Task: estimate the HSE06 on r2SCAN geometries result for an O atom (bonded to 4 In; 2.54 Å from the defect) at an O vacancy (charge +2; the missing O was bonded to 4 In; nearest metals In at 2.2 Å, In at 2.6 Å, In at 2.7 Å, In at 2.8 Å and In at 3.6 Å) in amorphous In₂O₃ (a-In₂O₃) (remark: such values missed their lab check; a learned potential made the glass; includes a lasting rearrangement of the glass).
Answer: quadrupole coupling C_Q of ¹⁷O -1.92 MHz

Task: estimate the r²SCAN result for an O atom (bonded to 3 Ga; 3.04 Å from the defect) at an O vacancy with two H 2.7 and 4.2 Å away (charge +2; as one H on metal and a hydroxyl; the missing O was bonded to 3 Ga; the metals nearest to the vacant site are Ga at 2.0 Å, Ga at 2.1 Å, Ga at 2.4 Å, Ga at 2.8 Å and Ga at 3.4 Å) in amorphous GaZnO_x (Ga/Zn = 5/1) (remark: such values missed their lab check; a learned potential made the glass).
Answer: quadrupole coupling C_Q of ¹⁷O 6.27 MHz and field-gradient asymmetry η 0.11

Q: What does HSE06 on r2SCAN geometries give for an O atom (bonded to 2 In and 1 Ga; 2.74 Å from the defect) at an O vacancy with one H 4.4 Å away (charge +1; as H on metal; the missing O was bonded to 1 In and 2 Ga; the metals nearest to the vacant site are Ga at 2.1 Å, Ga at 2.5 Å, In at 2.7 Å, In at 3.1 Å and Ga at 3.2 Å) in amorphous InGaO_x (In/Ga = 2/1) (remark: such values missed their lab check; a learned potential made the glass)?
A: The quadrupole coupling C_Q of ¹⁷O is 5.98 MHz.

Task: estimate the r²SCAN result for an O atom (bonded to 1 Ga and 3 Zn; 3.69 Å from the defect) at an O vacancy holding one H (charge +1; as H on metal; the missing O was bonded to 2 Ga and 1 Zn; nearest metals Ga at 2.1 Å, Zn at 2.4 Å, Ga at 2.5 Å, Ga at 2.6 Å and Zn at 3.2 Å) in amorphous GaZnO_x (Ga/Zn = 2/1) (remark: such values missed their lab check; a learned potential made the glass).
Answer: quadrupole coupling C_Q of ¹⁷O -1.38 MHz and field-gradient asymmetry η 0.66

Q: What does r²SCAN give for an O atom (bonded to 3 In and 1 Ga; 2.70 Å from the defect) at an O vacancy holding two H (charge +2; as one H on metal and a hydroxyl; the missing O was bonded to 3 In and 1 Ga; nearest metals Ga at 2.0 Å, In at 2.1 Å, In at 2.2 Å, In at 2.4 Å and In at 3.6 Å) in amorphous InGaO_x (In/Ga = 3/1) (remark: such values missed their lab check; a learned potential made the glass)?
A: The quadrupole coupling C_Q of ¹⁷O is -2.18 MHz and the field-gradient asymmetry η is 0.54.

Q: What does LAK on r2SCAN geometries give for an O atom (bonded to 2 In, 1 Ga and 1 Zn; 3.88 Å from the defect) at interstitial H (charge -1; as H on metal; nearest metals In at 1.8 Å, Ga at 1.9 Å, Ga at 2.7 Å, Ga at 3.2 Å and In at 3.2 Å) in amorphous phase of In-Ga-Zn-O with 2:1:1 cation stoichiometry (remark: such values missed their lab check; a learned potential made the glass; the structure isn't a minimum in HSE06; usually not the lowest form at this charge; includes a lasting rearrangement of the glass)?
A: The quadrupole coupling C_Q of ¹⁷O is 2.26 MHz.

Q: What does LAK on r2SCAN geometries give for an O atom (bonded to 3 In and 1 Ga; 3.89 Å from the defect) at an O vacancy holding one H (charge -1; as H on metal; the missing O was bonded to 1 In, 1 Ga and 1 Zn; nearest metals In at 1.9 Å, Ga at 2.0 Å, Zn at 2.4 Å, In at 2.5 Å and Ga at 3.0 Å) in amorphous phase of In-Ga-Zn-O with 3:2:1 cation stoichiometry (remark: such values missed their lab check; a learned potential made the glass; it may ionize in a larger cell; metals trap two of the electrons, and in HSE06 such forms are almost never as stable as charge +1; includes a lasting rearrangement of the glass)?
A: The quadrupole coupling C_Q of ¹⁷O is -1.94 MHz.

Task: estimate the HSE06 on r2SCAN geometries result for an O atom (bonded to 3 In; 3.24 Å from the defect) at an O vacancy (charge +2; the missing O was bonded to 1 In and 2 Ga; nearest metals Ga at 2.4 Å, In at 2.5 Å, Ga at 2.5 Å, In at 3.1 Å and Ga at 3.6 Å) in amorphous InGaO_x (In/Ga = 1/2) (remark: such values missed their lab check; a learned potential made the glass; includes a lasting rearrangement of the glass).
Answer: quadrupole coupling C_Q of ¹⁷O 3.50 MHz

Q: What does r²SCAN give for an O atom (bonded to 3 In and 1 Zn; 3.07 Å from the defect) at interstitial H (charge -1; as a hydroxyl; nearest metals Zn at 2.4 Å, In at 2.8 Å, In at 2.9 Å, In at 3.0 Å and In at 3.1 Å) in amorphous InZnO_x (In/Zn = 2/1) (remark: such values missed their lab check; a learned potential made the glass; metals trap two of the electrons, and in HSE06 such forms are almost never as stable as charge +1)?
A: The quadrupole coupling C_Q of ¹⁷O is 2.06 MHz and the field-gradient asymmetry η is 0.32.

Q: What does r²SCAN give for an O atom (bonded to 1 Ga and 2 Zn; 3.08 Å from the defect) at an O vacancy holding one H (charge +1; as H on metal; the missing O was bonded to 1 Ga and 3 Zn; nearest metals Zn at 1.8 Å, Zn at 1.9 Å, Zn at 2.8 Å, Ga at 3.0 Å and Zn at 3.2 Å) in amorphous Ga-Zn oxide (Ga:Zn = 1:2) (remark: such values missed their lab check; a learned potential made the glass; includes a lasting rearrangement of the glass; the sign means little, as η is near 1)?
A: The quadrupole coupling C_Q of ¹⁷O is 3.91 MHz and the field-gradient asymmetry η is 0.90.

Task: estimate the r²SCAN result for an O atom (bonded to 1 In, 1 Ga and 1 Zn at 1.85 to 2.09 Å) in amorphous phase of In-Ga-Zn-O with 2:3:1 cation stoichiometry (defect-free, quenched sample 3) (remark: such values missed their lab check; a learned potential made the glass).
Answer: quadrupole coupling C_Q of ¹⁷O 4.69 MHz and field-gradient asymmetry η 0.36

Task: estimate the HSE06 on r2SCAN geometries result for an O atom (bonded to 1 Ga and 2 Zn at 1.85 to 1.91 Å) in amorphous phase of In-Ga-Zn-O with 1:3:2 cation stoichiometry (defect-free, quenched sample 6) (remark: such values missed their lab check; a learned potential made the glass).
Answer: quadrupole coupling C_Q of ¹⁷O -3.58 MHz